Pd5AgTe2 (I4/mmm) by r²SCAN+rVV10 => cell volume per atom 19.4 Å³ per atom
BiHgZr2N (P3m1) by r2SCAN => net spin moment 0.00 Bohr magnetons per atom
Mo(100)/MnO/MnO heterostructure by VASP (PBE+U) => work function W 2.83 eV, ΔE_ord -16.3 meV, stress–thickness product σf·tf 0.0563 N/m, work of separation 2.53 J/m²
Mn2BaO3 (Immm) by r²SCAN+U => mass density 5.75 g/cm^3, ΔE vs. competing phases -16 meV atom⁻¹